Simulation summary

crystal, symmetry, case, theory, remark, electron effective mass [m_e]
AlI3O9, P63, -, DFT-PBEsol, -, 0.67
HfZr2TiO8, C222, -, DFT-PBEsol, -, 0.83
Cs2H6SnO6, R-3, -, DFT-PBE, -, 0.44
Fe₄Sb₃AsS₄, "P1, #1", -, DFT-PBEsol, doubtful, 1.10
VMgAsO₆, "Cm, #8", -, SCAN, -, 2.99
ZnMg₃O₄, "Cmmm, #65", -, mBJ, -, 0.39
AlGa₃In₃YN₈, "Pm, #6", -, DFT-PBE, -, 0.12
MoSeTe, Pmma, "sheet, 2 layers", GLLB-SC, -, 0.68